According to r2SCAN+D3(BJ), a sheet of HfSbSe4 (space group C2/m) (4 layers) has an average nearest-neighbor distance of 2.690 Å, a vertical distance between the top and bottom atoms of 21.73 Å and a mean interlayer distance of 6.185 Å. At the r2SCAN+D3(BJ)-ATM level, Zn4CaSr5(110) (space group P4/mmm, no. 123) (d_slab = 10.9 Å) shows a γ_surf of 0.6 J/m². At the DFT (r2SCAN) level, the neutral point defect Vac_Al (next to 8 Al, 2 Nb and 2 V) in Al6VNb (space group P4/mmm, no. 123) (32 atoms/cell) shows a mean outward NN displacement Δr around the defect of -0.048 Å and a maximum displacement of a host atom from its unrelaxed position of 0.130 Å. According to PET-OMat-S (machine-learned potential), the neutral point defect Bi_Ag in BiAg2Pd5 (space group C2/m, no. 12) (32-atom cell, μ_i = μ_i(pure element)) has an E_f of -0.5 eV. At the hybrid DFT (HSE06) level, the point defect As_Si (6-fold site) in Pt2Si3 (space group P63/mmc, no. 194) (1/24 substitution) shows a density of states N(E) averaged over approximately E_F ± 0.4 eV of 0.239 states/eV per atom. According to DFT (r2SCAN), the (11-20) surface of TaCrAlC (space group P-6m2) (4.5 Å film) (remark: doubtful: the cell's symmetry or starting geometry may have kept it from a lower structure) has a density of states N(E) averaged over approximately E_F ± 0.2 eV of 0.447 states/eV per atom, a degree of spin polarisation around E_F of 15.91 % and a largest local magnetic moment (spin contribution) of 1.252 μB. According to DFT (r2SCAN), the (11-20) surface of Li2MgZnN2 (space group R3m) (3.5 Å film) has an electron affinity of 2.1 eV. According to HISS, a 2D slab of FeCa2O3Br (space group P4/nmm, no. 129) (2-layer-thick film) (remark: not the ground state) has a net magnetization of 0.7 μ_B/atom. According to r2SCAN+rVV10, NiPtF2 (space group R-3m, no. 166) has a formation energy of -1.2 eV atom⁻¹. According to DFT (r2SCAN), double perovskite PtLa2MgO6 has a formation energy of -2.8 eV atom⁻¹. At the hybrid DFT (HSE06) level, Pb6SbSnS8 (space group P1, no. 1) (near configuration) shows a calculated occupied-unoccupied gap of 0.000 eV. At the r2SCAN+SOC level, the neutral point defect V_Sc in Sn3NiPd2Sc3 (space group P-62m, no. 189) (27 atoms/cell) shows a density of states N(E) averaged over approximately E_F ± 0.4 eV of 0.404 states/eV per atom.